{"formula": "α-GeS", "case": "+1.5% shear strain between [010] and [100]", "xc": "r2SCAN+rVV10", "strain-induced change in total energy [meV per atom]": 0.368, "tangential stress [GPa]": 0.362}